Calculated properties

Compound & System & Functional & Remark & Result \\
\hline
amorphous In-Ga-Zn oxide (In:Ga:Zn = 4:2:3) & Ga atom (bonded to 4 O; to 5 O without the defect; 3.45 Å from the defect) at interstitial H (charge -1; as a hydroxyl; nearest metals Ga at 2.4 Å, Zn at 2.6 Å, Zn at 2.8 Å, In at 2.9 Å and Ga at 3.0 Å) & r2SCAN meta-GGA & such values missed their lab check; a learned potential made the glass; metals trap two of the electrons, and in HSE06 such forms are almost never as stable as charge +1 & nuclear quadrupole coupling constant C_Q of ⁷¹Ga -16.4 MHz; asymmetry η$_{Q}$ of the quadrupole coupling tensor 0.86 \\
splitting of adsorbed MoOCl into adsorbed MoCl and one oxygen adatom on the silicon-terminated (10$\bar{1}$1) plane of hexagonal MoSi$_{2}$ & - & r²SCAN+rVV10//rev-vdW-DF2 & this method puts whole depositions too far uphill & ΔE of reaction with adsorbates at infinite separation -0.23 eV \\